DFT results

1. corundum (Al2O3), Cr-on-Al substitution, charge +1, spin 1, about C1 symmetry, nucleus: Al with 6 O at 1.83 to 2.02 Å, 2.83 Å from the atom with the most spin: r2SCAN on HSE06 geometries (remark: the sign means little, as η is near 1) quadrupole coupling eQVzz/h of ²⁷Al -2.19 MHz
2. the product complex of the gas-phase ligand exchange VCl4 + BH3 → VHCl3 + BH2Cl, doublet: ωB97X-D3(BJ) net spin population on the first reactant's atoms 1.00